{"compound": "scheelite-type thorium germanate", "method": "r2SCAN + spin-orbit coupling", "spin splitting of the valence band [meV]": 0.00, "spin-splitting parameter α of the valence band [eV Å]": 0.00, "SOC-induced conduction-band spin splitting [meV]": 0.00, "conduction-band spin-splitting constant α [eV Å]": 0.00}
{"compound": "orthorhombic MgIrP", "space_group": "Pnma", "method": "r²SCAN", "interband contribution to ε2 at 3 eV": 11, "interband contribution to ε2 at 5 eV": 9.7}